Simulation summary

[r²SCAN+rVV10] pristine aluminum (111) substrate, surface Al atom (bonded to 6 Al, and to Cl of the adsorbate; 0.3 Å above the adsorbate-free surface's top heavy atom) beside the adsorbed product of the step TaCl5 → TaCl4* + Cl*, coverage 0.91 per nm² (remark: the product may have lower forms): length of the shortest aluminum–aluminum bond = 2.82 Å, d_max(Al–Al) = 2.87 Å, d(Al–Cl_ads) = 2.18 Å